First-principles data

According to SevenNet-l3i5 (machine-learned potential), Hf2TiZr6Ag3 (Cmmm) (+1.5% biaxial strain in the (001) plane) has a strain energy of 1.081 meV atom⁻¹ and an average in-plane stress (σxx + σyy)/2 (tensile > 0) of 0.514 GPa.
At the DFT (r2SCAN) level, Ruddlesden–Popper Sr3Ti2O7 (I4/mmm) (+1.6% biaxial strain in the (001) plane, other dimensions held) shows a strain energy of 7.294 meV atom⁻¹ and an average in-plane stress (σxx + σyy)/2 (tensile > 0) of 5.416 GPa.
At the MACE-MPA-0 (machine-learned potential) level, Pd3In (Pm-3m) (+1.5% biaxial strain in the (111) plane, other dimensions held) shows a strain energy of 6.163 meV atom⁻¹ and an average in-plane stress (σxx + σyy)/2 (tensile > 0) of 3.783 GPa.
According to PET-OMAD-S (machine-learned potential), CsYSnCl6 (P312) (-1.5% biaxial strain in the (0001) plane) has a strain energy of 1.296 meV atom⁻¹ and an average in-plane stress (σxx + σyy)/2 (tensile > 0) of -0.368 GPa.